[r²SCAN, harmonic] TlPbZrTaO6 (Aem2), element: Zr: square root of the one-axis MSD of zirconium atoms at 298 K calculated with the r²SCAN functional = 0.066 Å
[r²SCAN+U] Ti6TaV3O22 (P1): shear modulus G = 89 GPa, Young's modulus = 227 GPa